Simulation summary

| compound | symmetry | theory | result |
|---|---|---|---|
| zircon-type LaVO4 | - | r2SCAN+U | density 4.62 g/cm3; energy above the convex hull of competing phases -170 meV atom⁻¹ |
| K16Mg15AlTe16SCl15 | P1 | r2SCAN+rVV10 | density 3.15 g/cm3; energy above the convex hull of competing phases 25 meV atom⁻¹; E_coh 3.30 eV/atom |
| TaNi2Ru | Ama2 | DFT (r2SCAN) | density 12.86 g/cm3; energy above the convex hull of competing phases 22 meV atom⁻¹; E_coh 6.17 eV/atom; DOS(EF) 0.76 per eV per atom |
| BaSrSF2 | Amm2 | DFT (r2SCAN) | density 4.24 g/cm3; energy above the convex hull of competing phases 69 meV atom⁻¹; E_coh 5.14 eV/atom |